Simulation summary

Formula & System & Functional & Remark & Result \\
\hline
amorphous Al2O3 layer between (001)-oriented TaN electrodes & O atom (bonded to 2 Al at 1.80 to 1.95 Å and 1 Ta at 2.12 Å; 1.9 Å into the amorphous Al2O3 from the electrode's outer plane) in a stack & r2SCAN & one small model of the interface; the stack has a lower, rebuilt form & ground-state QTAIM charge of O -1.61 e; on-site electron population difference, core-hole state minus ground state, in bands within ~1 eV of EF 0.00 \\
homogeneous gas reaction in which CrO2Cl2 and SiH(CH3)3 swap ligands to yield CrH(O)2Cl and SiCl(CH3)3 & - & ωB97M-V//ωB97X-D3(BJ) & - & κ_Eck at 100 °C for the highest-lying TS 1; κ_Eck at 200 °C for the highest-lying TS 1; κ_Eck at 300 °C for the highest-lying TS 1; κ_Eck at 400 °C for the highest-lying TS 1 \\
bulk GaSb (F-43m) in which 1.56% of the gallium sites are occupied by germanium (impurity density 2.7×10²⁰ cm⁻³) & neutral dopant repeated periodically, cell clamped at the dopant-free r2SCAN+rVV10 lattice, SO coupling ignored & LAK on r2SCAN geometries & not checked against measurements & free-electron-to-donor ratio n/ND 1 \\
bare Ge(100), with buckled dimers (p(2×2)) & O atom (bonded to O, and to Ge of the surface; one of 2 alike) of intact adsorbed O2, coverage 0.78 per nm² & r2SCAN ΔSCF on r2SCAN+rVV10 geometries & at best metastable, as a reacted form is lower; less sure, as electrons probably drifted into a level that the hole pulls down & O 1s core-level binding energy (CLBE, from the surface's pre-adsorption vacuum level, aligned to one measured peak) 535.71 eV \\